DFT results

When Ba₂Bi₂O₇ (barium bismuth oxide) (C2/m) (-3.6% biaxial strain in the (010) plane) is calculated with evGW0@r²SCAN, the computed band gap Eg is 3.2 eV.
We ran r²SCAN+rVV10 on Ti3CrSe8 (P-3m1) and found that its E_f is -1.1 eV/atom.